We ran r²SCAN on antiperovskite Mn3SnN (remark: the magnetic order is undecided) and found that its net magnetization is 0.0 μB per atom. Experiment gives it a saturation moment per atom of 0.396 μB (perovskite, ferromagnetic, per Mn atom). We ran r²SCAN on BiNbSe2 (space group P63/mmc) and found that its net magnetization is 0.0 μB per atom. We ran r²SCAN on YbCd2P2 (space group P-3m1) and found that its net magnetization is 0.0 μB per atom. When LaRh6Si4 (space group P-6m2) is calculated with r²SCAN, the net magnetization is 0.0 μB per atom.